Computed values

Formula & Symmetry & Method & Result \\
\hline
La-Ru-Sn compound La2Ru2Sn & #15 & r2SCAN meta-GGA & mean Bader charge (La) 1.33 e; mean Bader charge (Ru) -1.09 e; mean Bader charge (Sn) -0.46 e \\
rock-salt ScN & Fm-3m & r2SCAN meta-GGA & mean Bader charge (Sc) 1.88 e; mean Bader charge (N) -1.88 e \\
C16H16N2O2Pd & #14 & r2SCAN+rVV10 & mean Bader charge (N) -1.26 e; mean Bader charge (H) 0.06 e; mean Bader charge (Pd) 0.89 e; mean Bader charge (C) 0.19 e; mean Bader charge (O) -1.15 e \\
CsHgScCl6 (cesium mercury scandium chloride) & #149 & r2SCAN+rVV10 & mean Bader charge (Cs) 0.90 e; mean Bader charge (Hg) 0.98 e; mean Bader charge (Sc) 2.03 e; mean Bader charge (Cl) -0.65 e \\
Ca2SnO4 (calcium tin oxide) & #64 & r2SCAN meta-GGA & mean Bader charge (Ca) 1.59 e; mean Bader charge (Sn) 2.55 e; mean Bader charge (O) -1.43 e \\
Ba-Sr-Au compound BaSr8Au4 & #12 & r2SCAN meta-GGA & mean Bader charge (Ba) 0.26 e; mean Bader charge (Sr) 1.04 e; mean Bader charge (Au) -2.15 e \\
NiO9P3 & #57 & r2SCAN+U & mean Bader charge (Ni) 1.64 e; mean Bader charge (P) 3.89 e; mean Bader charge (O) -1.48 e \\
INZr & #166 & r2SCAN+rVV10 & mean Bader charge (Zr) 2.28 e; mean Bader charge (N) -1.70 e; mean Bader charge (I) -0.58 e \\
CaCo3Si2 (calcium cobalt silicide) & #191 & r2SCAN meta-GGA & mean Bader charge (Ca) 1.36 e; mean Bader charge (Co) -0.52 e; mean Bader charge (Si) 0.10 e \\
Am6MoO12 & R-3 & r2SCAN meta-GGA & mean Bader charge (Am) 2.08 e; mean Bader charge (Mo) 2.74 e; mean Bader charge (O) -1.27 e \\
BaLaCuS3 (barium lanthanum copper sulfide) & #62 & r2SCAN+rVV10 & mean Bader charge (Ba) 1.48 e; mean Bader charge (La) 1.88 e; mean Bader charge (Cu) 0.42 e; mean Bader charge (S) -1.26 e \\
krausite (KFe(SO4)2·H2O) & - & r2SCAN+U & mean Bader charge (K) 0.91 e; mean Bader charge (Fe) 2.06 e; mean Bader charge (H) 0.65 e; mean Bader charge (S) 4.09 e; mean Bader charge (O) -1.38 e \\
KNb5O13 (potassium niobium oxide) & #57 & r2SCAN meta-GGA & mean Bader charge (K) 0.90 e; mean Bader charge (Nb) 2.89 e; mean Bader charge (O) -1.18 e \\
La2Ir4InSi3 (lanthanum iridium indium silicide) & #115 & r2SCAN meta-GGA & mean Bader charge (La) 1.63 e; mean Bader charge (Ir) -1.49 e; mean Bader charge (In) 0.56 e; mean Bader charge (Si) 0.71 e \\
LaAgW2O8 (lanthanum silver tungsten oxide) & #12 & r2SCAN meta-GGA & mean Bader charge (Ag) 0.75 e; mean Bader charge (La) 2.30 e; mean Bader charge (W) 3.07 e; mean Bader charge (O) -1.15 e \\
MgCoSi3 (magnesium cobalt silicide) & #65 & r2SCAN meta-GGA & mean Bader charge (Mg) 1.64 e; mean Bader charge (Co) -1.27 e; mean Bader charge (Si) -0.12 e \\
Co-Pd-Ag compound CoPd6Ag & #123 & r2SCAN meta-GGA & mean Bader charge (Co) 0.63 e; mean Bader charge (Pd) -0.13 e; mean Bader charge (Ag) 0.15 e \\
Sb2P5O16 & Pc & r2SCAN meta-GGA & mean Bader charge (Sb) 2.42 e; mean Bader charge (P) 3.87 e; mean Bader charge (O) -1.51 e \\
V2IrGe (vanadium iridium germanide) & #11 & r2SCAN meta-GGA & mean Bader charge (V) 0.92 e; mean Bader charge (Ir) -1.50 e; mean Bader charge (Ge) -0.34 e \\
Cs2ThTe3 (cesium thorium telluride) & #12 & r2SCAN+rVV10 & mean Bader charge (Cs) 0.76 e; mean Bader charge (Th) 2.08 e; mean Bader charge (Te) -1.20 e \\
NaHI2O6 & C2/c & r2SCAN meta-GGA & mean Bader charge (Na) 0.91 e; mean Bader charge (H) 0.65 e; mean Bader charge (I) 2.67 e; mean Bader charge (O) -1.15 e \\
K2InPuO6 (potassium indium plutonium oxide) & #225 & r2SCAN+U & mean Bader charge (K) 0.86 e; mean Bader charge (In) 2.02 e; mean Bader charge (Pu) 2.77 e; mean Bader charge (O) -1.08 e \\
Ca4Co7FeO24Sr4 & #8 & r2SCAN+U & mean Bader charge (Sr) 1.63 e; mean Bader charge (Ca) 1.63 e; mean Bader charge (Co) 1.76 e; mean Bader charge (Fe) 1.96 e; mean Bader charge (O) -1.14 e \\
N2PaSbU & #107 & r2SCAN meta-GGA & mean Bader charge (Pa) 2.30 e; mean Bader charge (U) 2.05 e; mean Bader charge (Sb) -1.24 e; mean Bader charge (N) -1.56 e \\
Ba3Pd4Si4 & Immm & r2SCAN meta-GGA & mean Bader charge (Ba) 1.26 e; mean Bader charge (Pd) -0.79 e; mean Bader charge (Si) -0.16 e \\
Ca2O2P3Sc4 & #139 & r2SCAN meta-GGA & mean Bader charge (Ca) 1.43 e; mean Bader charge (Sc) 1.59 e; mean Bader charge (P) -2.08 e; mean Bader charge (O) -1.49 e \\
Cr2CoC (chromium cobalt carbide) & #62 & r2SCAN meta-GGA & mean Bader charge (Cr) 0.78 e; mean Bader charge (Co) -0.09 e; mean Bader charge (C) -1.48 e \\
Cs3FeO4 & Imm2 & r2SCAN+U & mean Bader charge (Cs) 0.85 e; mean Bader charge (Fe) 1.82 e; mean Bader charge (O) -1.09 e \\
Cs4FeO4 (cesium iron oxide) & #14 & r2SCAN+U & mean Bader charge (Cs) 0.81 e; mean Bader charge (Fe) 1.74 e; mean Bader charge (O) -1.25 e \\
Nb-V-Fe compound Nb3V4Fe2 & #2 & r2SCAN meta-GGA & mean Bader charge (Nb) 0.57 e; mean Bader charge (V) 0.14 e; mean Bader charge (Fe) -1.13 e \\
Ca-La-In compound Ca2LaIn3 & #65 & r2SCAN meta-GGA & mean Bader charge (Ca) 1.31 e; mean Bader charge (La) 1.20 e; mean Bader charge (In) -1.28 e \\
C9H8F7NSi & #2 & r2SCAN+rVV10 & mean Bader charge (N) -1.07 e; mean Bader charge (H) 0.03 e; mean Bader charge (Si) 3.16 e; mean Bader charge (C) 0.31 e; mean Bader charge (F) -0.73 e \\